{"compound": "CrCl3", "system": "sheet, on the lattice of CrBr3", "method": "DFT (PBE)", "nearest-neighbor distance averaged over all atoms [angstrom]": 2.406, "distance between the outermost atomic planes [angstrom]": 2.589, "⟨d⟩ from the Cl site to its 2 NNs [angstrom]": 2.406}
{"compound": "GeSiO4", "space_group": "I-4", "system": "-1% biaxial strain in the (001) plane", "method": "DFT (PBEsol)", "remark": "doubtful", "nearest-neighbor distance averaged over all atoms [angstrom]": 1.661}
{"compound": "ScBi₂FeO₆", "space_group": "C2/m", "system": "in the unit cell of RuBi₂FeO₆", "method": "DFT (PBEsol)", "nearest-neighbor distance averaged over all atoms [angstrom]": 1.983, "⟨d⟩ from the Sc site to its 6 NNs [angstrom]": 2.005}
{"compound": "Sr₂HfRuO₆", "space_group": "P4/mmm", "system": "ε_biax = +3% in the (110) plane, all other strains zero", "method": "DFT (PBE)", "nearest-neighbor distance averaged over all atoms [angstrom]": 2.213, "shortest Ru–X distance (X in the first shell) [angstrom]": 1.991, "first-shell Ru bond distance (max.) [angstrom]": 2.089}
{"compound": "ordered In₀.₅Ga₀.₂₅Al₀.₂₅As₀.₅P₀.₅", "space_group": "Pmm2", "system": "+1.5% [100]/[010] shear strain", "method": "DFT (LDA)", "nearest-neighbor distance averaged over all atoms [angstrom]": 2.438, "shortest Al–X distance (X in the first shell) [angstrom]": 2.384, "first-shell Al bond distance (max.) [angstrom]": 2.445}
{"compound": "Ga2BP3", "space_group": "Imm2", "system": "+3% biaxial strain in the (001) plane, other dimensions held", "method": "DFT (PBEsol)", "nearest-neighbor distance averaged over all atoms [angstrom]": 2.141, "shortest Ga–X distance (X in the first shell) [angstrom]": 2.352, "first-shell Ga bond distance (max.) [angstrom]": 2.400}
{"compound": "ordered W₀.₅Mo₀.₅N", "space_group": "P3̄m1", "system": "+3% strain along the [11̄00] axis, no transverse cell relaxation", "method": "DFT (PBEsol)", "nearest-neighbor distance averaged over all atoms [angstrom]": 2.182, "shortest N–X distance (X in the first shell) [angstrom]": 2.179, "first-shell N bond distance (max.) [angstrom]": 2.197}
{"compound": "CsAu3Se2", "space_group": "P-3m1", "system": "on the lattice of RbAu3Se2", "method": "DFT (PBE)", "nearest-neighbor distance averaged over all atoms [angstrom]": 2.692, "⟨d⟩ from the Cs site to its 18 NNs [angstrom]": 4.081}
{"compound": "ordered CdHf₀.₅Zr₀.₅O₃", "space_group": "P4/mmm", "system": "in the unit cell of Pb₂HfZrO₆", "method": "DFT (PBEsol)", "nearest-neighbor distance averaged over all atoms [angstrom]": 2.228, "⟨d⟩ from the Cd site to its 12 NNs [angstrom]": 2.917}
{"compound": "Pd₃Nb₂S₈", "space_group": "Pbam", "system": "ε_biax = -2.25% in the (001) plane, all other strains zero", "method": "DFT (PBE)", "nearest-neighbor distance averaged over all atoms [angstrom]": 2.368, "shortest Pd–X distance (X in the first shell) [angstrom]": 2.332, "first-shell Pd bond distance (max.) [angstrom]": 2.500}
{"compound": "ordered Mg₀.₅Zn₀.₅O", "space_group": "P3m1", "system": "+1.5% [11̄00]/[112̄0] shear strain", "method": "DFT (PBE)", "nearest-neighbor distance averaged over all atoms [angstrom]": 1.995, "shortest Zn–X distance (X in the first shell) [angstrom]": 2.005, "first-shell Zn bond distance (max.) [angstrom]": 2.007}
{"compound": "GeTe", "system": "2D form, isotropic in-plane strain of +1%", "method": "DFT (PBEsol)", "nearest-neighbor distance averaged over all atoms [angstrom]": 2.694, "distance between the outermost atomic planes [angstrom]": 3.008, "shortest Te–X distance (X in the first shell) [angstrom]": 2.694, "first-shell Te bond distance (max.) [angstrom]": 3.156}
{"compound": "RuMo₃Si₈", "space_group": "Cmmm", "system": "+2% strain along the [010] axis, no transverse cell relaxation", "method": "DFT (PBEsol)", "nearest-neighbor distance averaged over all atoms [angstrom]": 2.490, "shortest Si–X distance (X in the first shell) [angstrom]": 2.455, "first-shell Si bond distance (max.) [angstrom]": 2.616}
{"compound": "Cs₂RbI₃", "space_group": "I4/mmm", "system": "+3% strain along the [001] axis, no transverse cell relaxation", "method": "DFT (PBEsol)", "nearest-neighbor distance averaged over all atoms [angstrom]": 3.775, "shortest Rb–X distance (X in the first shell) [angstrom]": 3.775, "first-shell Rb bond distance (max.) [angstrom]": 3.793}
{"compound": "HfVO₄", "space_group": "Cmmm", "system": "-1.5% strain along the [001] axis, no transverse cell relaxation", "method": "DFT (PBE)", "nearest-neighbor distance averaged over all atoms [angstrom]": 1.961, "shortest Hf–X distance (X in the first shell) [angstrom]": 2.056, "first-shell Hf bond distance (max.) [angstrom]": 2.095}
{"compound": "HfPt₂Se₆", "space_group": "P3̄m1", "system": "+1% strain along the [11̄00] axis, no transverse cell relaxation", "method": "PBE+D3(BJ)", "nearest-neighbor distance averaged over all atoms [angstrom]": 2.571, "shortest Hf–X distance (X in the first shell) [angstrom]": 2.677, "first-shell Hf bond distance (max.) [angstrom]": 2.684}
{"compound": "TaPO₅", "space_group": "C2/c", "system": "in the unit cell of VPO₅", "method": "DFT (r2SCAN)", "nearest-neighbor distance averaged over all atoms [angstrom]": 1.614, "⟨d⟩ from the Ta site to its 6 NNs [angstrom]": 1.936}
{"compound": "L11 CuPt", "system": "in the unit cell of NiPt", "method": "DFT (PBE)", "nearest-neighbor distance averaged over all atoms [angstrom]": 2.640, "⟨d⟩ from the Cu site to its 12 NNs [angstrom]": 2.678}
{"compound": "Sc3In2N5", "space_group": "I4/mmm", "system": "+1.5% biaxial strain in the (001) plane, other dimensions held", "method": "DFT (PBE)", "nearest-neighbor distance averaged over all atoms [angstrom]": 2.262, "shortest N–X distance (X in the first shell) [angstrom]": 2.200, "first-shell N bond distance (max.) [angstrom]": 2.383}
{"compound": "cubic V₃Si", "system": "ε_biax = +1.5% in the (001) plane, all other strains zero", "method": "DFT (PBEsol)", "nearest-neighbor distance averaged over all atoms [angstrom]": 2.396, "shortest V–X distance (X in the first shell) [angstrom]": 2.320, "first-shell V bond distance (max.) [angstrom]": 2.892}
{"compound": "Fe4Co3Ni", "space_group": "P4/mmm", "system": "+3.38% shear strain between [100] and [001]", "method": "DFT (PBEsol)", "nearest-neighbor distance averaged over all atoms [angstrom]": 2.395, "shortest Co–X distance (X in the first shell) [angstrom]": 2.387, "first-shell Co bond distance (max.) [angstrom]": 2.457}
{"compound": "Cu₆GaPb", "space_group": "Pmm2", "system": "-3% strain along the [100] axis, no transverse cell relaxation", "method": "DFT (PBEsol)", "nearest-neighbor distance averaged over all atoms [angstrom]": 2.530, "shortest Ga–X distance (X in the first shell) [angstrom]": 2.532, "first-shell Ga bond distance (max.) [angstrom]": 2.817}
{"compound": "Mo2Re2S5Se3", "space_group": "Pm", "system": "+1.6% uniaxial strain along [010], other dimensions held", "method": "PBE+D3(BJ)", "nearest-neighbor distance averaged over all atoms [angstrom]": 2.424, "shortest Mo–X distance (X in the first shell) [angstrom]": 2.386, "first-shell Mo bond distance (max.) [angstrom]": 2.574}
{"compound": "ordered Ge₀.₅Sn₀.₅S₁.₅Se₀.₅", "space_group": "P3m1", "system": "in the unit cell of ZrSnS₃Se", "method": "rVV10", "nearest-neighbor distance averaged over all atoms [angstrom]": 2.610, "⟨d⟩ from the Ge site to its 6 NNs [angstrom]": 2.602}